DFT results

formula	symmetry	functional	result
CaCoLaMg2	P4/mmm	DFT (r2SCAN)	mean Bader charge (Ca) 1.12 e; mean Bader charge (La) 0.75 e; mean Bader charge (Mg) 0.69 e; mean Bader charge (Co) -3.25 e
GeTeCl	P-1	r²SCAN+rVV10	mean Bader charge (Ge) 0.69 e; mean Bader charge (Te) -0.06 e; mean Bader charge (Cl) -0.63 e
BaPt9Sc2	R-3m	DFT (r2SCAN)	mean Bader charge (Ba) 1.29 e; mean Bader charge (Sc) 1.75 e; mean Bader charge (Pt) -0.53 e
Ga9Pt2Sc3	Immm	DFT (r2SCAN)	mean Bader charge (Sc) 1.54 e; mean Bader charge (Pt) -1.47 e; mean Bader charge (Ga) -0.19 e
AgLa2Ni4P3	P-4m2	DFT (r2SCAN)	mean Bader charge (La) 1.56 e; mean Bader charge (Ni) -0.08 e; mean Bader charge (Ag) -0.21 e; mean Bader charge (P) -0.87 e
In4PtRh	P4/mmm	DFT (r2SCAN)	mean Bader charge (Rh) -1.04 e; mean Bader charge (Pt) -1.31 e; mean Bader charge (In) 0.59 e
AgCa2Sb2	C2/m	r²SCAN+rVV10	mean Bader charge (Ca) 1.40 e; mean Bader charge (Ag) -0.41 e; mean Bader charge (Sb) -1.19 e
Mo4TiV3	P4/mmm	DFT (r2SCAN)	mean Bader charge (Ti) 1.09 e; mean Bader charge (V) 0.62 e; mean Bader charge (Mo) -0.74 e
Cd3Cl2O6Te2	C2/m	r²SCAN+rVV10	mean Bader charge (Cd) 1.36 e; mean Bader charge (Te) 2.28 e; mean Bader charge (Cl) -0.70 e; mean Bader charge (O) -1.20 e
Co3Pt2Rh3	Pmmm	DFT (r2SCAN)	mean Bader charge (Co) 0.51 e; mean Bader charge (Rh) -0.10 e; mean Bader charge (Pt) -0.62 e
Al2O15Ti7	P-1	r²SCAN+U	mean Bader charge (Al) 2.57 e; mean Bader charge (Ti) 2.22 e; mean Bader charge (O) -1.38 e
La5ZnGa2	I4/mcm	DFT (r2SCAN)	mean Bader charge (La) 0.93 e; mean Bader charge (Zn) -1.70 e; mean Bader charge (Ga) -1.47 e
strontium tetrachloroaluminate (SrAl2Cl8)	P2/c	r²SCAN+rVV10	mean Bader charge (Sr) 1.66 e; mean Bader charge (Al) 2.46 e; mean Bader charge (Cl) -0.82 e
LaNiZn2	Cmcm	DFT (r2SCAN)	mean Bader charge (La) 1.31 e; mean Bader charge (Ni) -0.71 e; mean Bader charge (Zn) -0.30 e
Cs4SrCl6	R-3c	r²SCAN+rVV10	mean Bader charge (Cs) 0.86 e; mean Bader charge (Sr) 1.60 e; mean Bader charge (Cl) -0.84 e
CsOsP2Rh	I-4m2	DFT (r2SCAN)	mean Bader charge (Cs) 0.76 e; mean Bader charge (Os) -0.05 e; mean Bader charge (Rh) -0.15 e; mean Bader charge (P) -0.28 e
Ca2P3Pd	P21/c	DFT (r2SCAN)	mean Bader charge (Ca) 1.45 e; mean Bader charge (Pd) -0.61 e; mean Bader charge (P) -0.76 e
As2O6ThTl2	C2/m	r²SCAN+rVV10	mean Bader charge (Tl) 0.73 e; mean Bader charge (Th) 2.82 e; mean Bader charge (As) 1.75 e; mean Bader charge (O) -1.30 e
NiPd4Pt2	Cmmm	DFT (r2SCAN)	mean Bader charge (Ni) 0.35 e; mean Bader charge (Pd) -0.06 e; mean Bader charge (Pt) -0.05 e
CaMn3(P2O7)2	P21/c	r²SCAN+U	mean Bader charge (Ca) 1.71 e; mean Bader charge (Mn) 1.61 e; mean Bader charge (P) 3.88 e; mean Bader charge (O) -1.58 e
C30H2F20O4Pt	P-1	r²SCAN+rVV10	mean Bader charge (Pt) 1.05 e; mean Bader charge (H) 0.09 e; mean Bader charge (C) 0.54 e; mean Bader charge (O) -1.09 e; mean Bader charge (F) -0.66 e
BaCaAg4	P6/mmm	DFT (r2SCAN)	mean Bader charge (Ba) 1.28 e; mean Bader charge (Ca) 1.38 e; mean Bader charge (Ag) -0.67 e
ZrCo4Ag	F-43m	DFT (r2SCAN)	mean Bader charge (Zr) 1.60 e; mean Bader charge (Co) -0.30 e; mean Bader charge (Ag) -0.39 e
Fe2HfIn	Pmma	DFT (r2SCAN)	mean Bader charge (Fe) -0.42 e; mean Bader charge (Hf) 1.33 e; mean Bader charge (In) -0.50 e